Simulation summary

crystal	space group	system	method	remark	result
amorphous 3:2:1 indium-gallium-zinc oxide	-	O atom (bonded to 2 In and 2 Ga; 3.82 Å from the defect) at an O vacancy holding two H (charge +2; as one H on metal and a hydroxyl; the missing O was bonded to 2 In and 2 Ga; nearest metals Ga at 1.7 Å, In at 2.3 Å, In at 2.4 Å, Ga at 2.6 Å and In at 3.5 Å)	HSE06 on r2SCAN geometries	such values missed their lab check; a learned potential made the glass	¹⁷O quadrupole coupling constant (C_Q) -3.18 MHz
InAl3P4	P-43m	Cd on Al's site, an ordered alloy, in the growth that favours it most, with chemical potentials relative to the elements of -0.07 eV for Cd and -1.23 eV for Al	r2SCAN with HSE06 band edges	not checked against measurements	E_form at the VBM (q = 0) 1.19 eV; E_form at the VBM (q = -1) 1.59 eV; defect formation enthalpy with the Fermi energy at midgap 0.39 eV
gaseous Nb(NtBu)F3	-	name: (tert-butylimido)trifluoroniobium	binary-encounter-Bethe (BEB) theory on G0W0 levels//ωB97X-D3(BJ)	not checked against measurements	electron-impact TICS at 100 eV 20.5 Å²; electron-impact TICS at 200 eV 17.2 Å²; electron-impact TICS at 500 eV 10.6 Å²; electron-impact TICS at 1000 eV 6.55 Å²
F-substituted rutile GeO₂(110) (initially bare, 1.9 O/nm² replaced, 2 F per O)	-	surface area of 1.07 nm² per cell	r2SCAN+rVV10	from a provisional projection; sensitive to the slab's thickness	average Ge-O back-bond ICOHP before surface modification (bonds that stay intact, surface Ge that receives 1 added F) -5.55 eV; final-state average ICOHP of the unbroken back bonds to O of surface Ge atoms having 1 added F neighbours -5.72 eV
zinc-blende GaP	F-43m	Ir on Ga's site, net spin 0 μB at charge +2 and 1 μB at charge +1	HISS + one-dimensional multiphonon theory with HSE06 coupling	such values missed their lab check badly, and real capture can be far faster	hole-capture cross section of the +1 charge state at 300 K, direct multiphonon process 1.1e-15 cm²
monoclinic O₂Zr	No. 14	(Cl_O–F_O) defect complex, charge -1, spin 1/2, on the O site with 3 Zr at a mean 2.09 Å and the O site with 3 Zr at a mean 2.09 Å, about C1 symmetry, nucleus: F with 3 Zr at 2.16 to 2.35 Å, part of the defect, 4.63 Å from the atom with the most spin	r2SCAN on HSE06 geometries	this charge is never the stable one	N↑ − N↓ in the atom's Voronoi cell 0.002 electrons
PdSi	No. 62	MnP structure with b < a < c, under uniaxial tensile stress in the [001] direction	r2SCAN	-	tensile Cauchy stress σ at a strain of 1% 1.34 GPa; tensile Cauchy stress σ at a strain of 2.5% 3.22 GPa; tensile Cauchy stress σ at a strain of 5% 5.53 GPa; tensile Cauchy stress σ at a strain of 7.5% 8.22 GPa; tensile Cauchy stress σ at a strain of 10% 10.2 GPa; tensile Cauchy stress σ at a strain of 12.5% 11.5 GPa
(2×2)-O/Ru(0001), 0.25 ML in hcp hollow sites	-	band of the symmetric Ru-O stretch of O bonded to Al and three Ru (one mode per cell) at the reacting site after the step AlMe3 → AlMe2* + Me*, in-plane cell area of 1.0 nm²	r2SCAN+rVV10	the product may have lower forms	average interatomic distance in the bonds that stretch 2.120 Å; longitudinal Cartesian force constant between the bonded atoms 5.9 eV/Å²